First-principles data

Q: What does r2SCAN meta-GGA give for rhombohedral SnPbSbCl (R3m, rhombohedral) (biaxially strained by -1% in the (0001) plane)?
A: The E(ε) − E(0) is 1.005 meV atom⁻¹ and the direction-averaged in-plane stress σ$_{ip}$ (positive for tension) is -0.505 GPa.

Q: What does PBE+D3(BJ) give for hexagonal La2O3 (P-3m1) (+1.5% biaxial strain in the (0001) plane)?
A: The E(ε) − E(0) is 5.127 meV atom⁻¹ and the direction-averaged in-plane stress σ$_{ip}$ (positive for tension) is 3.317 GPa.

Task: estimate the GGA-PBEsol result for orthorhombic AuRbSe (Cmcm, orthorhombic) (strained +3% in shear between [001] and [010]) (remark: doubtful: it relaxed to a cell whose proportions differ from the given one's by over 8%).
Answer: E(ε) − E(0) 1.467 meV atom⁻¹ and shear stress 0.496 GPa

Task: estimate the r2SCAN meta-GGA result for SiGe3 (P3m1) (+1.5% biaxial strain in the (0001) plane, other dimensions held).
Answer: E(ε) − E(0) 6.158 meV atom⁻¹ and direction-averaged in-plane stress σ$_{ip}$ (positive for tension) 2.881 GPa

Task: estimate the MACE-MPA-0 (machine-learned potential) result for orthorhombic In$_{4}$PAs$_{2}$Sb (Amm2, orthorhombic) (uniaxial strain ∥ [010]: -1.6%).
Answer: E(ε) − E(0) 1.306 meV atom⁻¹ and uniaxial stress (+ tensile, − compressive) -0.871 GPa

Q: What does MACE-MPA-0 (machine-learned potential) give for rhombohedral GaInSc$_{2}$O$_{6}$ (R3, rhombohedral) (uniaxial strain ∥ [11-20]: +1.2%)?
A: The E(ε) − E(0) is 1.049 meV atom⁻¹ and the uniaxial stress (+ tensile, − compressive) is 2.400 GPa.

Q: What does PET-OMAD-S (machine-learned potential) give for monoclinic Cd$_{6}$SSe$_{2}$Te$_{3}$ (Cm, monoclinic) (biaxially strained by -2.25% in the (001) plane)?
A: The E(ε) − E(0) is 5.493 meV atom⁻¹ and the direction-averaged in-plane stress σ$_{ip}$ (positive for tension) is -1.298 GPa.

Task: estimate the r2SCAN meta-GGA result for RbNb2O5 (Cmmm) (-2.25% biaxial strain in the (001) plane) (remark: doubtful).
Answer: E(ε) − E(0) 19.98 meV atom⁻¹

Q: What does GGA-PBE give for rhombohedral SnPbSeTe (R3m, rhombohedral) (biaxially strained by -2.4% in the (0001) plane)?
A: The E(ε) − E(0) is 7.486 meV atom⁻¹ and the direction-averaged in-plane stress σ$_{ip}$ (positive for tension) is -1.625 GPa.

Q: What does GGA-PBEsol give for trigonal AlGa$_{2}$P$_{3}$ (P3m1, trigonal) (uniaxial strain ∥ [0001]: -2%)?
A: The E(ε) − E(0) is 4.104 meV atom⁻¹ and the uniaxial stress (+ tensile, − compressive) is -3.138 GPa.

Task: estimate the GFN1-xTB (tight binding) result for hexagonal BN (P-6m2, hexagonal) (biaxially strained by -2.4% in the (0001) plane).
Answer: E(ε) − E(0) 38.48 meV atom⁻¹ and direction-averaged in-plane stress σ$_{ip}$ (positive for tension) -29.38 GPa

Q: What does CHGNet 0.3.0+D3(BJ) (machine-learned potential) give for InSb (ε = +1.6% along [111], all other strain components zero)?
A: The E(ε) − E(0) is 1.299 meV atom⁻¹ and the uniaxial stress (+ tensile, − compressive) is 0.679 GPa.

Task: estimate the GGA-PBE result for orthorhombic Al$_{4}$PSb$_{3}$ (Pmm2, orthorhombic) (biaxially strained by +1% in the (001) plane).
Answer: E(ε) − E(0) 1.529 meV atom⁻¹ and direction-averaged in-plane stress σ$_{ip}$ (positive for tension) 0.871 GPa

Task: estimate the PBE+D3(BJ) result for Ga8Se5S3 (P3m1) (-1.5% biaxial strain in the (0001) plane).
Answer: E(ε) − E(0) 4.016 meV atom⁻¹ and direction-averaged in-plane stress σ$_{ip}$ (positive for tension) -1.889 GPa

Q: What does rigid-ion Morse (force field) give for orthorhombic Zr$_{2}$SrBaO$_{6}$ (Amm2, orthorhombic) (biaxially strained by -1% in the (001) plane) (remark: doubtful)?
A: The E(ε) − E(0) is 3.169 meV atom⁻¹ and the direction-averaged in-plane stress σ$_{ip}$ (positive for tension) is -3.550 GPa.

Q: What does MACE-MPA-0 (machine-learned potential) give for hexagonal CuCo (P6$_{3}$/mmc, hexagonal) (uniaxial strain ∥ [1-100]: +0.8%)?
A: The E(ε) − E(0) is 0.440 meV atom⁻¹ and the uniaxial stress (+ tensile, − compressive) is 1.552 GPa.